Simulation summary

At the TM level, TiGe3C4 (P3m1) (on the lattice of TiSi3C4) (remark: doubtful: the cell isn't fully relaxed) shows a calculated Eg of 0.69 eV.

At the r²SCAN level, ordered AlAs₀.₂Sb₀.₈ (No. 160) (under 1.5 GPa pressure) shows a unit cell dimension a of 4.268 angstrom, a c-axis lattice parameter of 52.31 angstrom, a mass per unit volume of 4.207 g/cc, a nearest-neighbor distance averaged over all atoms of 2.588 angstrom, a shortest As–neighbor distance in the first coordination shell of 2.452 angstrom and a longest As–neighbour distance in the first coordination sphere of 2.560 angstrom.

At the AM05 level, In₆Ir (No. 123) (under biaxial strain of +3% in the (110) plane) shows a density of electronic states g(E) within roughly 0.2 eV on either side of the Fermi level of 0.487 states/eV per atom.

At the r²SCAN level, HfTi2InB (P4/mmm) shows a formation energy per atom of -0.46 eV per atom.

According to GGA-PBEsol, Ca₃Se₂Te (No. 164) has a static εr of 12.4.

At the HSE06 level, AuRb₂H₅ (No. 107) (under biaxial strain of +2.4% in the (001) plane) shows a calculated Eg of 2.62 eV.

According to HSE06, PbPtAl₂Sr (No. 107) (remark: without LO-TO splitting) has a highest-frequency Γ mode without LO–TO splitting of 294 cm⁻¹.

At the LAK level, Au₂AgSb₂Sn (No. 115) shows a density of electronic states g(E) within roughly 0.2 eV on either side of the Fermi level of 0.291 states/eV per atom.

According to r²SCAN, D0a Ni₃Nb (under uniaxial strain of +2% in the [010] direction, other dimensions fixed) has a density of electronic states g(E) within roughly 0.2 eV on either side of the Fermi level of 0.652 states/eV per atom, a strain energy per atom of 5.585 meV atom⁻¹ and a uniaxial tensile stress (negative in compression) of 7.139 GPa.

At the r²SCAN level, Zn₄BeSeTe₄ (No. 160) shows a mean atomic volume of 26.2 A^3/atom.

At the r²SCAN+SOC level, Au₄Pd₂Sr (No. 139) shows a calculated Eg of 0.00 eV.

At the r²SCAN level, NaCl-type LaO (remark: doubtful) shows a bulk resistivity at room temperature of 34.3 μΩ-cm. In experiments on LaO (Fm-3m), the resistivity is 270 μΩ cm (NaCl type, 300 K).

According to r²SCAN, ZnAuZrHf (No. 99) has a ρλ figure of merit for basal-plane transport of 12.33 10⁻¹⁶ Ω m² and a ρ0λ along c of 19.04 10⁻¹⁶ Ω m².

At the v2-sregTM level, TiN (No. 189) shows a density of electronic states g(E) within roughly 0.2 eV on either side of the Fermi level of 0.872 states/eV per atom.

According to r²SCAN, Be3Zn3S5Se (P3m1) (-1% biaxial strain in the (0001) plane) (remark: without LO-TO splitting) has a highest-frequency Γ mode without LO–TO splitting of 631 cm⁻¹.

According to PET-MAD-S 1.6 (machine-learned potential), zinc-blende AlAs (No. 216) ([001], [110] shear strain component = +4.5%) has a mean phonon thermal conductivity κph at a temperature of 300 K of 93.17 W/mK and a direction-averaged lattice contribution to the thermal conductivity at 300 K with every element isotopically pure of 93.17 W/mK. In experiments on unstrained AlAs (F-43m), the thermal conductivity is 0.91 W/(cm K).

At the B3LYP level, AlGaPbSe₄ (No. 125) (constrained to the PbGaAlS₄ lattice) shows a min. optical phonon freq. at Γ (imag. as negative) of 21.53 cm⁻¹.

At the GGA-PBEsol level, In₃AgSb₂Te₂ (No. 115) (under biaxial strain of +3% in the (001) plane) shows a strain energy per atom of 8.344 meV atom⁻¹ and a half-trace of the in-plane stress tensor (compression negative) of 1.299 GPa.

At the GGA-PBEsol level, GaIn₂N₃ (No. 164) shows a bulk modulus B of 192 GPa.

According to GGA-PBEsol, ZnTlAlS4 (I-4) has a calculated min. direct gap of 1.295 eV.

According to r²SCAN, K₂RbCsI₄ (No. 10) has a static εr of 5.1.

At the r²SCAN level, Al₂Cu₂Te₂SeS (No. 1) shows a mean atomic volume of 23.4 A^3/atom.

At the PET-MAD-S 1.6 (machine-learned potential) level, Sn₃SeTeS (No. 5) (remark: doubtful: the cells may differ in a second way, such as a distortion that only some of them made, so their differences needn't come from the stated change) shows a maximum phonon frequency at Γ (simulation cell) of 178.1 cm⁻¹.

According to HSE06, Al₂In₂P₃As (No. 115) (-1.5% strain applied along the [110] axis) has a min. optical phonon freq. at Γ (imag. as negative) of 54.42 cm⁻¹.

At the GW (G₀W₀@HSE06) level, In₂ZnMg₂Se₆ (No. 1) shows a calculated Eg of 2.49 eV.

At the GGA-PBEsol level, BiTeS (No. 12) (+2.4% strain applied along the [010] axis) shows a strain averaged over the two transverse directions of -0.775 %.

According to PBEsol+DMFT, RbFeIrAs2 (I-4m2) has a largest lasting magnetic moment of any d shell in the paramagnetic regime of 0.929 Bohr magnetons, an instantaneous d-shell moment (maximum over sites) of 2.052 Bohr magnetons and a quasiparticle mass enhancement of 1.861.

At the LDA level, InNi₂Pt₃ (No. 123) (remark: doubtful: the cells may be in different spin or electronic states, so their differences needn't come from the stated change) shows a density of electronic states g(E) within roughly 0.2 eV on either side of the Fermi level of 1.226 states/eV per atom.

At the vdW-DF3-opt1 level, Cd₃ZnBa₂Ge₄ (No. 21) shows a density of electronic states g(E) within roughly 0.2 eV on either side of the Fermi level of 0.241 states/eV per atom.

At the GGA-PBEsol level, Au₃Ca₂Si (No. 166) (remark: without LO-TO splitting) shows a highest-frequency Γ mode without LO–TO splitting of 247 cm⁻¹.

At the MS2 level, Ga₂RhLi (No. 225) shows a density of electronic states g(E) within roughly 0.2 eV on either side of the Fermi level of 0.361 states/eV per atom and an avg. Fermi velocity vF of 8.647 10⁵ m/s.

According to r²SCAN+D4, GaS (R3m) (+3% biaxial strain in the (0001) plane, other dimensions held) has a strain energy per atom of 17.27 meV atom⁻¹ and a half-trace of the in-plane stress tensor (compression negative) of 4.089 GPa.